WC run on titanium antimonide (Ti3Sb) (Pm-3n) finished: electronic DOS in a window of about ±0.4 eV centered on the Fermi energy = 1.510 states/eV per atom
r²SCAN run on intermetallic TaNb7Pt4 (I4mm) finished: electronic DOS in a window of about ±0.4 eV centered on the Fermi energy = 0.779 states/eV per atom, Γ-point frequency of the computational cell's topmost phonon branch = 235.2 1/cm, energy of mixing ΔE_mix (reference states: Nb2Pt and Ta2Pt, both in space group P4/nmm) = 5.345 meV/atom
LAK run on lanthanum lutetium hydride (LaLuH4) (P4/mmm), 1 + 1 superlattice finished: electronic DOS in a window of about ±0.4 eV centered on the Fermi energy = 0.244 states/eV per atom
r²SCAN run on intermetallic Hf2Ti2In (Immm) finished: electronic DOS in a window of about ±0.4 eV centered on the Fermi energy = 0.989 states/eV per atom, Γ-point frequency of the computational cell's topmost phonon branch = 260.6 1/cm, energy of mixing ΔE_mix (reference states: Ti4In and Hf4In, both in space group Immm) = -1.088 meV/atom
PBEsol run on RbNbF3 (Pm-3m), on the lattice of RbVF3 (remark: doubtful: a missing or small moment may come from starting with too little spin, or none) finished: electronic DOS in a window of about ±0.4 eV centered on the Fermi energy = 0.801 states/eV per atom
PBEsol run on hcp Sc (P63/mmc) finished: electronic DOS in a window of about ±0.4 eV centered on the Fermi energy = 1.699 states/eV per atom, direction-averaged Drude plasma frequency = 3.937 eV, free-carrier plasma energy in the ab plane = 3.209 eV, intraband plasma energy for polarisation parallel to the c axis = 5.090 eV, ρ_0λ averaged over transport directions = 8.709 10⁻¹⁶ Ω m², resistivity–mean free path product in the basal plane = 13.64 10⁻¹⁶ Ω m²
LDA run on copper nickel oxide (CuNiO2) (C2/m) finished: electronic DOS in a window of about ±0.4 eV centered on the Fermi energy = 0.547 states/eV per atom, spin polarisation near the Fermi level = 25.02 %, highest spin moment of any atom = 0.836 μB
HSE06 run on magnesium scandium tungsten oxide (Mg2ScWO6) (R3) (remark: doubtful: the run may have ended in a false, metastable or unconverged electronic or spin state) finished: electronic DOS in a window of about ±0.4 eV centered on the Fermi energy = 0.420 states/eV per atom
BEEF-vdW run on yttrium silicide (YSi) (P21/m) finished: electronic DOS in a window of about ±0.4 eV centered on the Fermi energy = 0.541 states/eV per atom
OFR2 run on Sc6As2PS3 (C2/m) finished: electronic DOS in a window of about ±0.4 eV centered on the Fermi energy = 0.393 states/eV per atom
PBEsol run on Mn2Al (Fmmm) finished: electronic DOS in a window of about ±0.4 eV centered on the Fermi energy = 0.798 states/eV per atom
rVV10 run on Sb2AsP9 (P1) finished: electronic DOS in a window of about ±0.4 eV centered on the Fermi energy = 0.217 states/eV per atom